DFT results

gaseous NbF5(py)⁺, doublet, cation of: pentafluoro(pyridine)niobium; ωB97X-D3(BJ); shortest Nb–F bond length (central atom to ligand) 1.816 Å; longest Nb(center)–F(ligand) distance 1.870 Å; Nb–N interatomic distance 2.448 Å; smallest angle between two Nb–F bonds at the same Nb atom 86 °; largest F–Nb–F bond angle 153 °; smallest ∠(F–Nb–N) 76 °
gaseous NbF4(OiPr)⁺, doublet, cation of: tetrafluoro(isopropoxo)niobium; ωB97X-D3(BJ) (remark: the ion is at best metastable); shortest Nb–F bond length (central atom to ligand) 1.803 Å; longest Nb(center)–F(ligand) distance 1.816 Å; Nb–O interatomic distance 2.122 Å; smallest angle between two Nb–F bonds at the same Nb atom 94 °; largest F–Nb–F bond angle 122 °; smallest ∠(F–Nb–O) 82 °